Relaxed structures from a DFT study of these cases:
- a Si dangling bond (backed by two Si and one O) with added H near the interface of Al-doped HfO2/SiO2 on Si(001)
- a Si dangling bond (backed by two Si and one O) near the interface of Al-doped HfO2/SiO2 on Si(001)

They can include metastable forms and reference structures, such as a clean host or a free molecule. Learned potentials proposed many of the starting structures, and made any amorphous part.

A periodic cell (Al4H5Hf30O130Si122, charge +1), relaxed in r2SCAN:
291
Lattice="10.8885 0 0 0 10.8885 0 1.0586 -0.7859 38.2747" pbc="T T T"
O 2.987 2.805 0.149
Si 9.423 9.188 0.264
Si 1.978 1.549 0.377
Si 9.972 4.229 0.43
Si 6.484 0.769 0.538
Si 1.24 6.491 0.495
Si 7.269 6.911 0.531
Si 4.126 3.847 0.646
Si 4.85 9.927 0.597
Si 0.246 2.6 1.65
Si 0.123 8.122 1.712
Si 3.038 10.844 1.74
Si 8.339 10.771 1.671
Si 5.659 2.573 1.84
Si 8.425 5.341 1.807
Si 2.892 5.428 1.818
Si 5.706 8.12 1.802
Si 9.731 1.266 3.007
Si 1.612 9.449 2.995
Si 1.555 3.975 3.122
Si 7.04 3.979 3.123
Si 4.296 6.776 3.123
Si 4.277 1.289 3.238
Si 9.738 6.741 3.162
Si 7.068 9.444 3.181
Si 0.285 -0.046 4.351
Si 5.665 -0.094 4.529
Si 8.424 2.637 4.458
Si 2.907 2.667 4.537
Si 0.218 5.36 4.487
Si 5.66 5.373 4.456
Si 8.346 8.04 4.526
Si 2.926 8.125 4.463
Si 9.988 9.257 5.616
Si 6.981 1.359 5.825
Si 4.29 4.047 5.842
Si 1.605 6.718 5.823
Si 1.546 1.287 5.864
Si 9.732 4.02 5.854
Si 6.985 6.708 5.896
Si 4.269 9.463 5.871
H 9.237 10.324 6.512
Si 2.92 -0.053 7.231
Si 5.629 2.699 7.214
Si 11.085 2.67 7.219
Si 2.953 5.395 7.205
Si 8.367 5.363 7.238
Si 0.266 8.05 7.226
Si 5.613 8.091 7.228
Si 8.167 0.17 7.434
Si 4.285 1.327 8.586
Si 1.584 4.044 8.56
Si 6.988 4.029 8.601
Si 4.264 6.746 8.609
Si 9.724 6.753 8.589
Si 1.548 9.476 8.582
Si 6.964 9.452 8.611
Si 9.742 1.368 8.655
Si 2.922 2.692 9.944
Si 11.13 5.409 9.933
Si 2.895 8.12 9.944
Si 11.062 -0.077 9.958
Si 5.648 -0.02 9.969
Si 8.333 2.685 9.984
Si 5.634 5.396 9.959
Si 8.37 8.139 9.954
Si 9.757 4.034 11.25
Si 1.551 1.302 11.266
Si 4.285 4.036 11.333
Si 1.565 6.779 11.349
Si 6.982 6.793 11.292
Si 4.265 9.484 11.269
Si 7.016 1.312 11.383
Si 9.687 9.502 11.365
Si 8.423 5.432 12.542
Si 2.943 -0.021 12.612
Si 11.049 2.622 12.617
Si 5.65 2.693 12.716
Si 2.958 5.424 12.699
Si 5.58 8.142 12.661
Si 11.067 8.148 12.7
Si 8.341 -0.05 12.801
Si 1.544 4.007 13.9
Si 7.053 4.152 13.93
Si 4.283 1.303 14.044
Si 9.69 6.763 14.012
Si 1.58 9.532 13.987
Si 9.725 1.336 14.144
Si 4.294 6.769 14.134
Si 6.898 9.467 14.104
Si 10.889 5.139 15.219
Si 6.222 5.914 15.243
Si 7.873 7.653 15.2
Si 2.731 2.541 15.271
Si 8.573 3.053 15.311
Si 0.578 0.263 15.362
Si 3.027 8.333 15.387
Si 5.26 10.561 15.459
O 1.63 1.435 15.787
O 9.753 4.096 15.758
O 4.148 9.424 15.857
H 3.341 3.209 16.445
O 0.831 5.636 16.516
H 8.21 7.992 16.599
O 7.778 2.68 16.682
O 2.258 7.805 16.726
O 6.129 5.407 16.793
O 11.147 10.435 16.792
O 5.688 0.318 16.874
Si 1.173 6.871 17.493
O 9.703 1.432 17.819
O 10.683 7.642 17.812
Si 8.294 2.15 18.127
Si 10.497 0.082 18.17
O 4.01 5.164 18.219
Si 5.564 5.59 18.289
Si 5.997 0.129 18.467
O 7.221 1.149 18.742
O 6.509 9.514 18.712
O 9.501 9.817 18.69
O 5.696 7.104 18.808
O 1.758 6.306 18.878
O 8.262 7.574 18.973
Si 9.73 8.236 18.974
O 8.538 3.307 19.223
O 6.325 4.63 19.324
O 0.664 0.409 19.363
Si 2.913 5.301 19.395
Si 6.789 8.112 19.44
O 4.786 0.496 19.451
O 2.283 3.833 19.715
Si 7.551 4.112 20.218
O 10.431 8.072 20.415
O 3.602 5.911 20.726
O 8.463 5.335 20.802
Si 11.139 0.754 20.896
O 9.508 0.986 20.942
O 6.725 8.175 21.049
Si 2.247 3.107 21.163
O 6.826 0.197 21.316
Hf 4.842 0.73 21.431
O 0.939 2.144 21.355
O 6.91 3.238 21.436
O 3.56 2.266 21.493
Si 8.29 0.462 21.849
O 0.617 10.4 21.87
Si 9.066 5.695 22.249
O 1.888 7.897 22.189
Hf 10.862 8.57 22.238
O 3.826 10.175 22.203
O 2.067 4.309 22.264
O 10.623 5.456 22.531
Hf 2.979 6.331 22.533
Al 7.583 8.492 22.489
O 8.819 9.865 22.502
O 8.929 7.309 22.652
O 8.113 1.341 23.224
O 8.143 4.805 23.279
O 5.299 1.53 23.418
Hf 6.794 2.959 23.407
O 4.192 7.566 23.511
Al 0.822 4.466 23.575
Hf 2.889 9.347 23.662
O 6.927 8.914 24.074
O 0.779 8.785 24.245
O 5.13 3.849 24.324
O 1.878 5.785 24.283
O 10.374 3.761 24.593
Hf 8.512 -0.288 24.671
O 2.686 0.365 24.655
O 10.287 0.575 24.652
O 2.004 3.191 24.656
Hf 3.843 2.157 24.776
Hf 8.738 5.051 25.248
Hf 5.553 7.862 25.244
O 6.924 6.141 25.295
Hf 11.208 2.075 25.437
O 7.518 3.373 25.378
O 3.95 9.212 25.436
O 10.191 6.278 25.767
O 7.567 0.807 25.884
O 4.298 6.222 25.938
Hf 11.013 8.132 26.027
O 9.276 9.271 26.014
Hf 5.705 4.696 26.149
Hf 2.474 5.175 26.087
O 4.455 1.246 26.471
O 3.857 3.718 26.623
Hf 2.984 -0.254 26.716
O 1.62 1.442 26.837
O 1.524 6.756 27.019
O 6.304 8.465 27.024
O 0.958 4.239 27.141
O 1.431 9.295 27.127
Hf 8.069 2.212 27.19
O 10.083 2.191 27.172
O 8.675 4.606 27.345
O 6.254 3.208 27.592
O 6.114 5.815 27.912
O 9.98 7.639 27.867
Hf 10.412 5.624 27.994
Hf 8.696 9.236 28.021
O 3.837 9.05 28.22
O 7.941 0.322 28.337
Hf 4.431 2.345 28.334
Hf 0.989 2.565 28.492
O 3.077 0.736 28.618
Hf 5.615 7.648 28.729
Hf 2.042 7.941 28.66
O 3.617 6.576 29.015
O 2.775 3.364 29.108
O 10.205 9.967 29.051
Hf 7.1 4.667 29.203
O 7.632 8.22 29.348
O 7.965 2.784 29.429
O 5.42 0.894 29.497
O 10.829 4.046 29.473
O 11.657 6.55 29.607
O 5.218 3.848 29.836
O 8.919 5.726 29.769
Hf 3.854 -0.592 29.927
Hf 7.408 1.029 30.082
O 1.874 9.436 30.133
Hf 3.603 4.987 30.22
O 11.723 1.487 30.286
O 6.455 6.282 30.457
O 5.056 8.655 30.482
Hf 10.955 -0.443 30.741
Al 8.088 7.064 30.741
Hf 10.928 5.315 31.034
O 8.925 0.165 31.141
O 1.974 4.818 31.456
O 3.821 -0.087 31.816
O 6.569 0.287 31.838
O 4.048 6.12 31.811
Al 1.223 2.18 31.899
O 9.477 6.597 32.036
O 7.495 8.236 32
O 10.109 9.148 32.232
Hf 5.44 7.606 32.257
O 10.883 3.444 32.364
O 0.942 7.045 32.534
O 11.475 0.643 32.632
O 2.762 2.455 32.638
Si 5.159 -0.012 32.677
Hf 7.99 10.004 32.746
Si 10.388 7.68 32.894
O 7.29 3.444 33.13
Hf 2.559 6.001 33.241
O 6.291 6.049 33.215
O 5.67 9.455 33.261
O 3.525 7.981 33.355
O 5.124 1.367 33.503
O 4.695 3.916 33.509
O 9.167 1.408 33.6
Si 3.951 2.477 33.707
Si 6.195 4.55 33.731
Si 10.698 0.928 34.031
Si 10.964 3.707 34.03
Si 8.305 2.717 34.194
O 1.077 4.906 34.224
O 10.118 7.96 34.494
O 9.427 3.846 34.566
O 3.487 -0.451 34.667
O 7.622 -0.475 34.682
O 11.417 2.242 34.654
Si 3.221 8.844 34.704
O 10.674 -0.362 34.983
O 3.499 5.838 34.998
O 1.641 8.614 34.994
O 3.519 2.115 35.246
O 6.595 4.572 35.287
O 7.489 2.057 35.415
Si 11.026 8.991 35.416
Si 7.084 0.529 35.827
Si 3.892 0.635 35.83
O 4.062 8.21 35.932
O 5.478 0.463 36.164
Si 3.921 6.632 36.312
Si 6.378 4.944 36.811
O 5.31 6.139 36.974
O 10.866 8.888 37.017
O 2.917 0.25 37.091
O 7.866 0.249 37.227
H 10.375 2.893 37.492
O 7.768 5.421 37.457
O 2.807 6.521 37.472
H 5.638 8.822 37.455
O 5.876 3.621 37.572
O 1.26 4.559 38.234
O 9.394 7.227 38.262

A periodic cell (Al4H5Hf30O130Si122, charge +1), relaxed in r2SCAN:
291
Lattice="10.8885 0 0 0 10.8885 0 1.0586 -0.7859 38.2747" pbc="T T T"
O 2.989 2.808 0.155
Si 9.414 9.202 0.263
Si 1.973 1.557 0.38
Si 9.97 4.252 0.437
Si 6.472 0.769 0.536
Si 1.241 6.512 0.498
Si 7.264 6.921 0.533
Si 4.126 3.858 0.638
Si 4.825 9.934 0.616
Si 0.24 2.61 1.647
Si 0.121 8.146 1.71
Si 8.324 10.772 1.679
Si 3.011 -0.036 1.764
Si 5.665 2.586 1.828
Si 2.894 5.439 1.814
Si 8.429 5.365 1.819
Si 5.701 8.127 1.807
Si 9.73 1.271 3.003
Si 1.574 9.471 3.035
Si 1.556 3.985 3.113
Si 7.041 3.991 3.118
Si 4.292 6.783 3.129
Si 4.288 1.298 3.226
Si 9.73 6.785 3.166
Si 7.067 9.433 3.197
Si 0.201 -0.069 4.405
Si 8.411 2.625 4.445
Si 5.67 -0.085 4.526
Si 2.929 2.683 4.517
Si 0.23 5.4 4.455
Si 5.666 5.379 4.456
Si 2.92 8.138 4.466
Si 8.383 8.082 4.566
Si 1.587 1.247 5.811
Si 7.028 1.31 5.842
Si 4.315 4.037 5.843
Si 9.714 4.063 5.794
Si 1.588 6.748 5.83
Si 9.781 9.458 5.838
Si 7 6.713 5.886
Si 4.28 9.458 5.875
Si 0.427 2.874 7.007
Si 2.922 -0.073 7.246
Si 8.352 -0.111 7.157
Si 5.654 2.657 7.203
Si 2.991 5.431 7.185
Si 8.371 5.357 7.247
Si 0.215 8.082 7.204
Si 5.635 8.086 7.234
H 10.434 2.124 8.094
Si 4.302 1.3 8.586
Si 6.994 3.993 8.592
Si 1.664 4.092 8.58
Si 4.296 6.741 8.616
Si 9.738 6.743 8.591
Si 1.548 9.429 8.58
Si 7.008 9.457 8.58
Si 9.496 1.047 8.806
Si 2.936 2.653 9.948
Si 11.125 5.384 9.933
Si 2.904 8.086 9.949
Si 11.084 -0.163 10.01
Si 5.662 -0.065 9.954
Si 8.282 2.626 10.013
Si 5.643 5.358 9.961
Si 8.358 8.104 9.952
Si 9.765 3.968 11.231
Si 1.552 1.268 11.277
Si 4.29 4.003 11.343
Si 6.983 6.755 11.302
Si 4.278 9.448 11.267
Si 6.977 1.26 11.418
Si 1.57 6.742 11.355
Si 9.677 9.43 11.4
Si 8.427 5.373 12.529
Si 2.945 -0.073 12.618
Si 11.047 2.578 12.624
Si 5.632 2.652 12.746
Si 2.961 5.389 12.706
Si 5.578 8.104 12.677
Si 11.074 8.093 12.726
Si 8.331 -0.096 12.816
Si 1.547 3.964 13.897
Si 7.061 4.103 13.935
Si 9.69 6.701 14.011
Si 1.594 9.473 14.014
Si 4.267 1.254 14.063
Si 9.724 1.286 14.148
Si 6.892 9.427 14.13
Si 4.295 6.728 14.153
Si 10.893 5.088 15.219
Si 6.233 5.871 15.242
Si 7.883 7.606 15.199
Si 2.719 2.498 15.281
Si 8.58 3.003 15.32
Si 0.579 0.213 15.363
Si 3.03 8.271 15.444
Si 5.246 10.52 15.488
O 1.611 1.4 15.799
O 9.765 4.042 15.763
O 4.146 9.375 15.901
H 3.328 3.17 16.453
O 0.845 5.576 16.511
H 8.236 7.925 16.599
O 7.801 2.634 16.7
O 6.156 5.367 16.794
O 2.288 7.718 16.795
O 11.155 10.372 16.788
O 5.659 0.312 16.894
Si 1.197 6.762 17.54
O 9.736 1.382 17.833
O 10.713 7.543 17.871
Si 8.329 2.105 18.141
Si 10.52 0.022 18.171
O 4.056 5.085 18.238
Si 5.598 5.555 18.291
Si 5.989 0.135 18.483
O 7.256 1.099 18.744
O 6.443 9.502 18.738
O 9.521 9.756 18.682
O 5.688 7.078 18.792
O 1.764 6.104 18.899
O 8.242 7.558 18.965
Si 9.731 8.176 18.989
O 8.569 3.258 19.242
O 6.388 4.626 19.329
O 0.699 0.33 19.359
Si 2.982 5.177 19.437
Si 6.768 8.093 19.438
O 4.802 0.582 19.476
O 2.501 3.658 19.807
Si 7.594 4.085 20.233
O 10.405 8.015 20.44
O 3.642 5.851 20.75
O 8.526 5.297 20.811
Si 11.168 0.677 20.891
O 9.54 0.928 20.91
O 6.708 8.148 21.046
O 6.86 0.144 21.309
Si 2.27 3.036 21.284
O 0.966 2.066 21.351
O 6.924 3.225 21.447
Hf 4.898 0.701 21.462
Si 8.326 0.435 21.837
O 3.516 2.204 21.906
O 0.635 10.33 21.873
O 1.892 7.865 22.179
O 3.87 10.144 22.186
O 1.994 4.316 22.255
Si 9.068 5.698 22.272
Hf 10.846 8.505 22.264
Hf 2.989 6.312 22.542
Al 7.564 8.503 22.48
O 8.838 9.845 22.503
O 10.627 5.538 22.607
O 8.886 7.306 22.663
O 8.166 1.349 23.188
O 8.148 4.795 23.285
O 5.443 1.442 23.389
Hf 6.841 2.95 23.432
O 4.194 7.569 23.492
Al 0.819 4.489 23.625
Hf 2.88 9.317 23.63
O 6.919 8.952 24.06
O 0.774 8.75 24.24
O 5.099 3.776 24.347
O 1.925 5.77 24.302
Hf 3.791 2.07 24.475
O 2.61 0.328 24.577
O 1.993 3.148 24.62
O 10.365 3.78 24.612
Hf 8.487 -0.283 24.666
O 10.274 0.563 24.654
Hf 5.554 7.893 25.246
Hf 8.732 5.09 25.267
O 6.92 6.162 25.283
Hf 11.192 2.07 25.423
O 7.527 3.398 25.381
O 3.95 9.251 25.405
O 10.2 6.306 25.774
O 7.539 0.832 25.858
O 4.319 6.292 25.904
Hf 10.996 8.175 26.043
O 9.248 9.291 26.014
Hf 5.682 4.71 26.147
Hf 2.489 5.266 26.158
O 4.315 1.418 26.318
Hf 2.964 -0.199 26.672
O 1.545 1.427 26.855
O 3.865 3.96 26.874
O 1.517 6.825 27.028
O 6.311 8.502 27.021
O 1.426 9.345 27.116
Hf 8.051 2.227 27.181
O 10.055 2.245 27.153
O 0.962 4.291 27.164
O 8.66 4.654 27.347
O 6.25 3.223 27.577
O 6.119 5.847 27.896
O 9.958 7.669 27.869
Hf 10.394 5.661 28.006
Hf 8.669 9.262 28.023
O 3.836 9.07 28.204
O 7.932 0.353 28.325
Hf 4.395 2.415 28.29
O 3.124 0.75 28.545
Hf 0.944 2.605 28.488
Hf 5.6 7.67 28.72
Hf 2.04 8 28.672
O 3.598 6.606 29.003
O 10.189 9.985 29.048
O 2.732 3.334 29.175
Hf 7.085 4.697 29.195
O 7.955 2.816 29.421
O 7.613 8.25 29.352
O 5.423 0.933 29.474
O 10.797 4.078 29.479
O 11.648 6.581 29.609
O 5.196 3.888 29.812
O 8.903 5.761 29.769
Hf 3.882 -0.547 29.896
Hf 7.396 1.063 30.075
O 1.875 9.491 30.12
Hf 3.572 5.008 30.202
O 11.7 1.507 30.275
O 6.439 6.311 30.45
O 5.045 8.683 30.47
Hf 10.941 -0.416 30.735
Al 8.072 7.092 30.741
Hf 10.914 5.348 31.039
O 8.91 0.19 31.133
O 1.953 4.844 31.459
O 3.812 -0.048 31.788
O 6.556 0.319 31.831
O 4.03 6.138 31.795
Al 1.213 2.207 31.886
O 9.462 6.624 32.04
O 7.478 8.259 32
Hf 5.423 7.625 32.246
O 10.094 9.175 32.231
O 10.868 3.465 32.358
O 0.928 7.073 32.532
O 11.465 0.668 32.623
O 2.744 2.482 32.643
Si 5.142 0.016 32.662
Hf 7.975 10.031 32.737
Si 10.374 7.708 32.895
O 7.276 3.456 33.127
Hf 2.544 6.021 33.235
O 6.273 6.066 33.205
O 5.648 9.48 33.244
O 3.512 7.998 33.348
O 5.105 1.385 33.502
O 4.683 3.934 33.516
O 9.156 1.423 33.598
Si 3.934 2.497 33.71
Si 6.184 4.567 33.727
Si 10.69 0.948 34.025
Si 10.949 3.727 34.024
Si 8.292 2.732 34.193
O 1.058 4.93 34.217
O 10.107 7.985 34.495
O 9.412 3.862 34.561
O 7.608 -0.462 34.674
O 3.47 -0.435 34.663
O 11.405 2.264 34.651
Si 3.211 8.86 34.7
O 10.674 -0.34 34.979
O 3.484 5.856 34.994
O 1.633 8.626 34.997
O 3.505 2.131 35.25
O 6.599 4.594 35.28
O 7.481 2.068 35.417
Si 11.019 9.012 35.416
Si 7.072 0.539 35.823
Si 3.881 0.648 35.828
O 4.059 8.226 35.923
O 5.466 0.475 36.16
Si 3.916 6.649 36.306
Si 6.373 4.958 36.805
O 5.308 6.156 36.963
O 10.854 8.91 37.018
O 2.912 0.26 37.094
O 7.851 0.245 37.223
H 10.369 2.918 37.5
O 7.76 5.424 37.464
O 2.809 6.539 37.474
H 5.602 8.829 37.477
O 5.859 3.633 37.556
O 1.261 4.578 38.242
O 9.391 7.235 38.259

A periodic cell (Al4H5Hf30O130Si122, net moment 1 μB), relaxed in r2SCAN:
291
Lattice="10.8885 0 0 0 10.8885 0 1.0586 -0.7859 38.2747" pbc="T T T"
O 3.001 2.803 0.125
Si 9.425 9.198 0.268
Si 1.977 1.562 0.388
Si 9.976 4.258 0.446
Si 6.484 0.777 0.546
Si 1.24 6.518 0.494
Si 7.274 6.929 0.536
Si 4.128 3.856 0.634
Si 4.839 9.942 0.624
Si 0.251 2.624 1.654
Si 0.12 8.133 1.73
Si 8.359 10.788 1.658
Si 3.018 -0.033 1.766
Si 5.663 2.59 1.835
Si 8.433 5.37 1.826
Si 2.904 5.458 1.79
Si 5.72 8.136 1.812
Si 9.747 1.277 3.011
Si 1.578 9.471 3.038
Si 1.567 4.022 3.101
Si 7.045 3.991 3.126
Si 4.301 6.788 3.122
Si 4.285 1.302 3.239
Si 9.737 6.766 3.196
Si 7.119 9.442 3.171
Si 0.217 -0.066 4.414
Si 5.717 -0.078 4.49
Si 8.423 2.631 4.455
Si 2.921 2.71 4.502
Si 0.226 5.368 4.491
Si 5.665 5.385 4.46
Si 2.919 8.128 4.463
Si 8.397 8.091 4.571
Si 1.541 1.341 5.789
Si 7.054 1.298 5.845
Si 4.314 4.038 5.847
Si 1.596 6.733 5.84
Si 4.349 9.441 5.803
Si 9.748 4.001 5.856
Si 7.005 6.719 5.885
Si 9.778 9.478 5.85
Si 3.208 0.211 6.927
Si 8.395 -0.074 7.198
Si 0.204 2.637 7.232
Si 5.698 2.686 7.194
Si 8.374 5.349 7.227
Si 2.952 5.381 7.202
Si 11.064 8.039 7.191
Si 5.634 8.08 7.239
H 2.264 10.184 7.96
Si 9.727 1.263 8.584
Si 4.367 1.357 8.589
Si 1.593 4.012 8.558
Si 7.021 4.009 8.599
Si 4.276 6.716 8.6
Si 9.723 6.715 8.595
Si 7.024 9.463 8.562
Si 1.329 9.212 8.822
Si 5.673 -0.074 9.941
Si 2.925 2.645 9.94
Si 8.355 2.605 9.937
Si 11.132 5.359 9.933
Si 8.352 8.102 9.946
Si 10.996 -0.111 10.016
Si 5.64 5.354 9.955
Si 2.912 8.015 10.009
Si 9.758 3.96 11.225
Si 1.56 1.239 11.267
Si 4.287 3.989 11.335
Si 6.98 6.75 11.296
Si 4.281 9.445 11.262
Si 7.021 1.264 11.368
Si 1.567 6.691 11.388
Si 9.647 9.447 11.401
Si 8.426 5.365 12.524
Si 2.945 -0.091 12.619
Si 11.053 2.565 12.609
Si 5.653 2.636 12.707
Si 2.962 5.348 12.736
Si 5.577 8.094 12.674
Si 11.066 8.092 12.702
Si 8.31 -0.099 12.827
Si 1.542 3.929 13.916
Si 7.059 4.09 13.925
Si 4.284 1.243 14.042
Si 9.695 6.697 13.999
Si 1.588 9.45 14.006
Si 9.731 1.278 14.142
Si 6.882 9.417 14.138
Si 4.297 6.714 14.157
Si 10.888 5.077 15.214
Si 6.241 5.86 15.235
Si 7.887 7.596 15.193
Si 2.727 2.464 15.28
Si 8.583 2.997 15.306
Si 0.582 0.192 15.353
Si 3.029 8.259 15.439
Si 5.237 10.507 15.479
O 1.641 1.348 15.814
O 9.749 4.048 15.774
O 4.125 9.378 15.913
H 3.338 3.129 16.456
O 0.831 5.563 16.52
H 8.237 7.909 16.597
O 7.802 2.621 16.693
O 6.175 5.365 16.799
O 2.293 7.703 16.8
O 11.137 10.356 16.785
O 5.653 0.297 16.895
Si 1.201 6.75 17.535
O 9.733 1.374 17.851
O 10.723 7.538 17.888
Si 8.324 2.102 18.132
Si 10.52 0.013 18.166
O 4.069 5.087 18.242
Si 5.61 5.558 18.286
Si 5.988 0.13 18.474
O 9.529 9.751 18.709
O 7.244 1.106 18.75
O 5.693 7.08 18.798
O 6.456 9.505 18.757
O 1.766 6.091 18.902
O 8.25 7.551 18.986
Si 9.739 8.169 18.997
O 8.566 3.253 19.24
O 6.39 4.638 19.345
O 0.705 0.326 19.354
Si 2.991 5.175 19.434
Si 6.775 8.09 19.444
O 4.802 0.567 19.482
O 2.527 3.65 19.812
Si 7.6 4.084 20.231
O 10.411 8.003 20.453
O 8.543 5.284 20.819
O 3.643 5.852 20.754
Si 11.176 0.676 20.882
O 9.549 0.931 20.918
O 6.711 8.14 21.056
O 6.867 0.139 21.316
O 0.976 2.064 21.346
Si 2.282 3.031 21.285
Hf 4.905 0.687 21.458
O 6.929 3.225 21.451
Si 8.334 0.433 21.837
O 3.52 2.193 21.922
O 0.644 10.331 21.87
O 1.896 7.852 22.196
O 3.88 10.131 22.195
O 2.003 4.316 22.252
Si 9.081 5.686 22.279
Hf 10.853 8.51 22.266
Hf 2.993 6.295 22.545
Al 7.578 8.493 22.481
O 8.846 9.84 22.503
O 10.634 5.51 22.63
O 8.9 7.296 22.672
O 8.171 1.346 23.191
O 8.149 4.789 23.29
O 5.45 1.433 23.39
Hf 6.841 2.947 23.431
O 4.201 7.552 23.504
Al 0.833 4.452 23.638
Hf 2.891 9.3 23.636
O 6.931 8.952 24.06
O 5.091 3.772 24.343
O 1.947 5.728 24.324
O 0.782 8.744 24.251
Hf 3.784 2.057 24.451
O 2.615 0.305 24.58
O 1.959 3.077 24.554
O 10.361 3.769 24.632
Hf 8.47 -0.287 24.665
O 10.269 0.537 24.652
Hf 8.743 5.086 25.267
O 6.922 6.16 25.282
Hf 5.567 7.891 25.25
Hf 11.187 2.045 25.415
O 7.519 3.403 25.384
O 3.962 9.243 25.413
O 10.199 6.316 25.777
O 7.537 0.837 25.861
O 4.331 6.308 25.925
Hf 10.984 8.192 26.049
O 9.234 9.295 26.018
Hf 5.685 4.704 26.143
Hf 2.503 5.314 26.195
O 4.308 1.424 26.31
Hf 2.968 -0.2 26.67
O 1.545 1.432 26.853
O 3.862 3.967 26.867
O 1.507 6.855 27.036
O 6.323 8.507 27.028
O 1.419 9.36 27.123
Hf 8.051 2.232 27.185
O 10.055 2.245 27.157
O 0.971 4.31 27.166
O 8.662 4.652 27.346
O 6.246 3.224 27.577
O 6.121 5.847 27.894
O 9.939 7.674 27.871
Hf 10.388 5.671 28.009
Hf 8.652 9.266 28.027
O 3.834 9.072 28.205
O 7.924 0.36 28.328
Hf 4.389 2.417 28.283
O 3.126 0.749 28.541
Hf 0.937 2.617 28.482
Hf 5.597 7.669 28.722
Hf 2.034 8.016 28.684
O 3.587 6.601 28.992
O 10.179 9.986 29.048
O 2.731 3.336 29.169
Hf 7.08 4.701 29.198
O 7.955 2.822 29.42
O 7.603 8.255 29.36
O 5.419 0.939 29.472
O 10.795 4.089 29.476
O 11.639 6.594 29.608
O 5.194 3.888 29.811
O 8.896 5.766 29.769
Hf 3.886 -0.539 29.898
Hf 7.391 1.072 30.08
O 1.872 9.504 30.122
Hf 3.57 5.009 30.203
O 11.696 1.518 30.268
O 6.432 6.313 30.446
O 5.038 8.683 30.468
Hf 10.931 -0.406 30.735
Al 8.065 7.095 30.747
Hf 10.912 5.357 31.044
O 8.906 0.201 31.131
O 1.95 4.85 31.45
O 3.809 -0.045 31.788
O 6.55 0.32 31.827
O 4.024 6.147 31.788
Al 1.208 2.214 31.883
O 9.455 6.63 32.039
O 7.471 8.263 32.004
O 10.088 9.18 32.221
O 10.862 3.474 32.349
Hf 5.416 7.632 32.253
O 0.921 7.077 32.517
O 11.458 0.676 32.617
O 2.74 2.49 32.635
Si 5.136 0.024 32.668
Hf 7.968 10.037 32.744
Si 10.371 7.716 32.892
O 7.269 3.464 33.121
Hf 2.542 6.033 33.237
O 6.265 6.07 33.199
O 5.647 9.489 33.245
O 3.513 8.011 33.338
O 5.104 1.403 33.487
O 4.675 3.945 33.515
O 9.152 1.431 33.591
Si 3.928 2.506 33.709
Si 6.179 4.574 33.732
Si 10.684 0.953 34.023
Si 10.942 3.734 34.018
Si 8.284 2.739 34.191
O 1.049 4.94 34.202
O 10.104 7.992 34.487
O 11.402 2.271 34.638
O 9.407 3.87 34.551
O 7.606 -0.452 34.67
O 3.47 -0.423 34.654
Si 3.209 8.872 34.694
O 10.669 -0.338 34.97
O 3.478 5.873 34.984
O 1.628 8.634 34.964
O 3.498 2.134 35.243
O 6.603 4.603 35.278
O 7.473 2.073 35.408
Si 11.02 9.014 35.417
Si 7.069 0.545 35.831
Si 3.872 0.654 35.837
O 4.054 8.234 35.912
O 5.462 0.481 36.142
Si 3.907 6.658 36.308
Si 6.374 4.963 36.811
O 5.301 6.157 36.948
O 10.875 8.9 37.01
O 2.905 0.26 37.092
O 7.848 0.254 37.22
H 10.372 2.926 37.507
O 5.861 3.631 37.543
O 7.76 5.436 37.461
O 2.79 6.551 37.457
H 5.626 8.838 37.481
O 1.262 4.584 38.225
O 9.396 7.24 38.237
